First-principles data

1. Au4MgBa2Ge3 in P-4m2: r²SCAN reflectivity for light of wavelength 450 nm 48 %, reflectivity for light of wavelength 550 nm 56 %, reflectivity for light of wavelength 633 nm 51 %, reflectivity for light of wavelength 650 nm 50 %